First-principles data

* SnBi2Se2Te2 (space group R3m), +1.6% biaxial strain in the (0001) plane: optB86b-vdW energy relative to the unstrained cell 3.140 meV/atom, mean in-plane stress, positive in tension 1.023 GPa
* zinc blende InSb, +3% biaxial strain in the (111) plane: PET-OMat-S (machine-learned potential) energy relative to the unstrained cell 14.23 meV/atom, mean in-plane stress, positive in tension 2.083 GPa
* Mg2Cd4S3Se3 (space group P3m1), +2% biaxial strain in the (0001) plane: DFT (r2SCAN) energy relative to the unstrained cell 5.603 meV/atom, mean in-plane stress, positive in tension 1.680 GPa
* ordered HgSe0.5Te0.5 (space group P3m1, No. 156), +1.5% uniaxial strain along [1-100]: rev-vdW-DF2 energy relative to the unstrained cell 0.503 meV/atom, uniaxial stress, positive in tension 0.390 GPa